Computed values

| compound | symmetry | system | method | lowest zone-center optical phonon frequency (negative if imaginary) [cm-1] |
|---|---|---|---|---|
| Cu2 Ge1 Hg1 Se2 Te2 | Fmm2 | +1.6% biaxial strain in the (010) plane, other dimensions held | r2SCAN meta-GGA | 26.24 |
| Pt6AuSb | Fm-3m | - | HSE06 hybrid DFT | -25.28 |
| Cd1 Hg5 S4 Te2 | P3m1 | - | r2SCAN meta-GGA | 12.98 |
| Cd2 Hg2 Mg1 Te5 | I4̄m2 | - | DFT (PBEsol) | 20.32 |